{"formula": "NH4Cl", "sg": "R3m, No. 160", "xc": "r2SCAN, with a whole hole", "σ_abs at the first N K-edge XAS peak (FCH) [Mb]": 4.364, "N K-edge first-peak energy with a full core hole [eV]": 405.7, "position of the first maximum in the first derivative of the full-core-hole N K-edge XAS spectrum [eV]": 404.5, "position of the most intense feature in the nitrogen K-edge spectrum calculated with a full 1s hole [eV]": 405.7}